Computed values

[SCAN] Ba6In2ON in #225: density of states within about 0.4 eV of the Fermi level = 0.827 states/eV per atom
[r2SCAN] Rb2NbF4 in #69: density of states within about 0.4 eV of the Fermi level = 0.747 states/eV per atom, highest zone-centre vibration of the computed cell = 502.0 cm⁻¹
[PBEsol] W8AlC3 in #89: density of states within about 0.4 eV of the Fermi level = 0.509 states/eV per atom, shear modulus (Hill average) = 103.7 GPa, Young's modulus (Hill average) = 280.5 GPa, highest zone-centre vibration of the computed cell = 662.2 cm⁻¹, Poisson's ratio (Hill average) = 0.352, longitudinal speed of sound in a polycrystal = 5.185 km/s
[HSE06] Ta2Nb4Mo5W in #8: density of states within about 0.4 eV of the Fermi level = 0.618 states/eV per atom, energy of mixing from TaNb2Mo3 and TaNb2W3 in the P2/m structure = -0.012 meV/atom
[HSE06] Pd5Pb7 in #107, at the lattice parameters of Pd5Sn7: density of states within about 0.4 eV of the Fermi level = 0.349 states/eV per atom
[r2SCAN+SOC] SrCa3Pb6Ga2 in #160 (remark: doubtful): density of states within about 0.4 eV of the Fermi level = 0.440 states/eV per atom
[PBEsol] Cd2SnGeAs4 in #121: density of states within about 0.4 eV of the Fermi level = 0.168 states/eV per atom, shear modulus (Hill average) = 23.30 GPa, Young's modulus (Hill average) = 61.56 GPa, elastic constant C11 = 76.20 GPa, elastic constant C12 = 46.40 GPa, elastic constant C13 = 47.01 GPa
[HSE06] Ta4ZrNb in #10: density of states within about 0.4 eV of the Fermi level = 1.143 states/eV per atom, energy of mixing from Ta2Nb and Ta2Zr in the I4/mmm structure = 41.10 meV/atom
[HSE06] ScTi in P-3m1, 2 + 2 superlattice: density of states within about 0.4 eV of the Fermi level = 0.712 states/eV per atom, spin polarisation near the Fermi level = -25.28 %, largest spin moment on one atom = 0.384 μB
[MS1] Sr6Ag3AlSn2 in #5, +2% strain along the [001] axis, no transverse cell relaxation: density of states within about 0.4 eV of the Fermi level = 0.667 states/eV per atom
[HSEsol] 1T-VSe2 in #164: density of states within about 0.4 eV of the Fermi level = 0.367 states/eV per atom, spin polarisation near the Fermi level = 80.78 %, largest spin moment on one atom = 1.308 μB
[PBEsol] Sr4MnPdO6 in C2/m: density of states within about 0.4 eV of the Fermi level = 0.149 states/eV per atom, spin polarisation near the Fermi level = -18.55 %, shear modulus (Hill average) = 61.88 GPa, Young's modulus (Hill average) = 155.7 GPa, highest zone-centre vibration of the computed cell = 624.2 cm⁻¹, largest spin moment on one atom = 2.841 μB